First-principles data

Crystal  Space group  Case  Functional  Remark  Result  experiment
Zr$_{3}$N$_{2}$  R$\bar{3}$c  neutral point defect B$_{i}$, N-rich limit, 30-atom supercell  PET-MAD-S 1.6 (machine-learned potential)  -  ΔE$_{f}$ -0.3 eV  -
AlRuMo  I4mm  (110) surface, film thickness 8.3 Å  BEEF-vdW  doubtful: it includes the strain energy of another functional's geometry  surface energy γ 2.5 J/m²  -
Rb$_{2}$TeCl$_{6}$  I4/m  -  PBEsol  doubtful  direction-averaged hole mass m$_{h}$ (harmonic mean) 1.974 m₀  -
Mg$_{2}$SiO$_{4}$  Fddd  -  PBEsol  -  calculated band-gap energy 4.1 eV  Mg2SiO4 (forsterite, Pnma): band gap 8.7 eV (300 K, normal-incidence specular reflectance)
HfScP$_{2}$  R$\bar{3}$m  (10$\bar{1}$0) surface, film thickness 6.4 Å  r2SCAN  -  DOS within ~0.2 eV of E$_{F}$ 0.632 states/eV per atom  -
ZrIr5P  P4/mmm  Hf substituting for Zr, 1 in 4  HSE06  -  DOS within ~0.4 eV of E$_{F}$ 0.353 states/eV per atom  -
M'-LuTaO4  P2/c  Mo substituting for Lu, 1 in 4  vdW-DF2  doubtful: it includes the strain energy of another functional's geometry  substitution energy 5.7 eV  -
Rh$_{2}$Cr  I4$_{1}$/amd  (001) surface, film thickness 5.6 Å  r2SCAN  doubtful: it includes the strain energy of another functional's geometry  surface energy γ 2.4 J/m²  -
Al$_{3}$CuNi$_{2}$  P4/mmm  -  PBEsol+SOC  -  DOS within ~0.4 eV of E$_{F}$ 0.298 states/eV per atom  -
ScCaSe$_{2}$  P4/nmm  (100) surface, film thickness 9.9 Å  HSE06  -  work function Φ 2.7 eV  -
Ag$_{2}$AuSiSe$_{4}$  I$\bar{4}$2m  (100) surface, film thickness 11.5 Å  r2SCAN  -  surface energy γ 0.3 J/m²  -
TaHf$_{3}$Sb$_{4}$  R3  -  mBEEF  -  enthalpy of formation -0.5 eV per atom  -
La2Rh3Zn  R-3m  neutral Rh vacancy, 24-atom cell, from the pure elements  optPBE-vdW  -  ΔE$_{f}$ 1.8 eV  -
NiMn$_{3}$  I4/mmm  (100) surface, film thickness 3.5 Å  HISS  -  largest on-site spin moment 4.287 Bohr magnetons  -
ordered PbS$_{0.75}$Se$_{0.25}$  Pmmm  neutral point defect Pb$_{i}$, periodic cell with 32 atoms  r2SCAN+rVV10  -  largest host-atom relaxation distance 1.418 Å  -
Cs4TeHI  I4mm  -  WC  doubtful  direction-averaged hole mass m$_{h}$ (harmonic mean) 1.327 m₀  -